Calculated properties

1. (010) KCO2H surface (Cmcm, No. 63), slab thickness = 10.2 Å: SevenNet-l3i5 (machine-learned potential) surface energy per unit area 0.24 J m⁻²
2. ordered Mo0.375W0.625N (C2/m, No. 12): r²SCAN density of electronic states g(E) within roughly 0.4 eV on either side of the Fermi level 0.333 states/eV per atom, mixing energy relative to MoN and WN in the P63/mmc structure 2.454 meV per atom
3. ZrAuIn intermetallic (P63/mmc, No. 194), (11-20) facet, slab thickness = 9.6 Å: HSE06 density of electronic states g(E) within roughly 0.2 eV on either side of the Fermi level 0.410 states/eV per atom
4. Sn6GeSi5 (Pm, No. 6), neutral F_{i}, 24-site supercell: r²SCAN density of electronic states g(E) within roughly 0.4 eV on either side of the Fermi level 0.177 states/eV per atom
5. Ti5Nb intermetallic (Amm2, No. 38), (110) facet, slab thickness = 7.8 Å: HSE06 (remark: doubtful: it includes the strain energy of another functional's geometry) surface energy per unit area 2.04 J m⁻²
6. Cu4ZnSn intermetallic (F-43m, No. 216), Ga_{Sn}, substituted fraction x = 1/4: r²SCAN a 6.880 Å, average nearest-neighbor distance at the 16-coordinate dopant site 2.827 Å, ΔV_atom/V_atom -1.337 %
7. Cs2ZnF5 (P4/mmm), neutral H interstitial, 32-atom cell, from the pure elements: r2SCAN+SOC formation energy E_f -3.13 eV
8. TiMo3S5Se3 (Cm, No. 8), In_{Mo} (site 3 of 3), substituted fraction x = 1/6: rev-vdW-DF2 (remark: doubtful: it includes the strain energy of another functional's geometry) energy of substitution 3.37 eV